AlCl2(ads) → AlCl(ads) + Cl(ads) on the Co(0001) surface | harmonic transition-state theory on r²SCAN+rVV10//rev-vdW-DF2 (remark: the same calculation in rev-vdW-DF2 missed its lab check on barriers) | log10 of the forward rate constant in s⁻¹ (200 °C): 12.3 | log10 of the forward rate constant in s⁻¹ (300 °C): 12.3 | log10 of the forward rate constant in s⁻¹ (400 °C): 12.3 | log10 of the backward rate constant in s⁻¹ (300 °C, per site at unit coverages): 9.1
Si2H6(a) → 2 SiH3(a) step on a tetragonal WSi2(112) slab with Si termination | harmonic transition-state theory on RPBE//rev-vdW-DF2 (remark: the reactant is unbound in this method, so this means little) | log10 of the forward rate constant in s⁻¹ (200 °C): 4.5 | log10 of the forward rate constant in s⁻¹ (300 °C): 5.8 | log10 of the forward rate constant in s⁻¹ (400 °C): 6.7
surface reaction Ir(cyclo[CCHCHCHCH])(C2H4)2_ads → Ir(C2H4)2_ads + cyclo[CCHCHCHCH]_ads on Ir(111) | harmonic transition-state theory on r²SCAN+rVV10//rev-vdW-DF2 (remark: the same calculation in rev-vdW-DF2 missed its lab check on barriers; the saddle has no imaginary mode on a rigid slab; the saddle is mainly another motion than the bond's breaking) | log10 of the forward rate constant in s⁻¹ (200 °C): 4.7 | log10 of the forward rate constant in s⁻¹ (300 °C): 6.3 | log10 of the forward rate constant in s⁻¹ (400 °C): 7.4 | log10 of the backward rate constant in s⁻¹ (300 °C, per site at unit coverages): 9.1
reaction Ru(cod)(CO)3* + O* → Ru(cyclo[CCH2CH2CHCHCH2CH2CH])(CO)3* + OH* on Ru(0001), cod: 1,5-cyclooctadiene | harmonic transition-state theory on RPBE//rev-vdW-DF2 (remark: a ligand is bound by another atom than usual; only an estimate, as no saddle converged) | log10 of the forward rate constant in s⁻¹ (200 °C, per site at unit coverages): -6.8 | log10 of the forward rate constant in s⁻¹ (300 °C, per site at unit coverages): -3.0 | log10 of the forward rate constant in s⁻¹ (400 °C, per site at unit coverages): -0.4 | log10 of the backward rate constant in s⁻¹ (300 °C, per site at unit coverages): 0.9
elementary step CCHCCHC* + * → CHCCHC* + C* on Rh(111) | harmonic transition-state theory on optB88-vdW//rev-vdW-DF2 (remark: the same calculation in rev-vdW-DF2 missed its lab check on barriers) | log10 of the forward rate constant in s⁻¹ (200 °C): 1.0 | log10 of the forward rate constant in s⁻¹ (300 °C): 3.2 | log10 of the forward rate constant in s⁻¹ (400 °C): 4.7 | log10 of the backward rate constant in s⁻¹ (300 °C, per site at unit coverages): 2.7
CH2N(ads) → HCN(ads) + H(ads) on hexagonal MoSi2(10-11) (Si termination) | harmonic transition-state theory on rev-vdW-DF2 (remark: this method missed its lab check on barriers) | log10 of the forward rate constant in s⁻¹ (200 °C): 6.2 | log10 of the forward rate constant in s⁻¹ (300 °C): 7.4 | log10 of the forward rate constant in s⁻¹ (400 °C): 8.3 | log10 of the backward rate constant in s⁻¹ (300 °C, per site at unit coverages): 4.9
TiBr4(ads) + AlH2(ads) → AlH2Br(ads) + TiBr3(ads) on Al-terminated γ-TiAl(110) | harmonic transition-state theory on r²SCAN+rVV10//rev-vdW-DF2 (remark: the same calculation in rev-vdW-DF2 missed its lab check on barriers; the slab's lower magnetic state isn't used) | log10 of the forward rate constant in s⁻¹ (200 °C, per site at unit coverages): 9.8 | log10 of the forward rate constant in s⁻¹ (300 °C, per site at unit coverages): 10.3 | log10 of the forward rate constant in s⁻¹ (400 °C, per site at unit coverages): 10.7
reaction Ni(CH2CHCH2)(Cp)* → Ni(cyclo[CCHCHCHCH])(CH2CHCH2)* + H* on Al/Ni-terminated NiAl(110) precovered with 3.2 I per nm², slab area 0.94 × 10⁻¹⁴ cm² per cell | harmonic transition-state theory on RPBE//rev-vdW-DF2 (remark: the reactant is unbound in this method, so this means little) | log10 of the forward rate constant in s⁻¹ (200 °C): -1.3 | log10 of the forward rate constant in s⁻¹ (300 °C): 1.0 | log10 of the forward rate constant in s⁻¹ (400 °C): 2.7